DFT results

[rev-vdW-DF2//r²SCAN+rVV10] initially clean Al(100) after adsorption of 6.3 F atoms per nm², reaction 1/2 F2(g) → F(surface), cell area 1.27 nm² (remark: r2SCAN+rVV10 missed its lab check; a rebuilt layer, which a real surface needn't reach): mean energy change of the reaction on going from zero to this coverage = -4.52 eV, mean energy change of the reaction on going from 3.1 nm⁻² to this coverage = -4.60 eV
[RPBE//r²SCAN+rVV10] rearranged, initially bare monoclinic HfO₂(001) surface at an adsorbed HCl coverage of 0.9 nm⁻², reaction HCl(g) → HCl(surface, split or whole), cell area 1.05 nm² (remark: not checked against measurements): mean energy change of the reaction on going from zero to this coverage = -1.95 eV
[r²SCAN+rVV10] initially clean Cu(110) after adsorption of 2.8 Cl atoms per nm², reaction 1/2 Cl2(g) → Cl(surface), cell area 0.72 nm² (remark: this method missed its lab check): mean energy change of the reaction on going from zero to this coverage = -2.56 eV, mean energy change of the reaction on going from 1.4 nm⁻² to this coverage = -2.58 eV
[RPBE//r²SCAN+rVV10] structurally rearranged OH-functionalized amorphous SiO₂ that has adsorbed 2.8 HF molecules per square nanometer, reaction HF(g) → HF(surface, split or whole), cell area 1.45 nm² (remark: not checked against measurements; a rebuilt layer, which a real surface needn't reach; one patch of a glass that a learned potential made): mean energy change of the reaction on going from zero to this coverage = -0.58 eV, mean energy change of the reaction on going from 1.4 nm⁻² to this coverage = -0.46 eV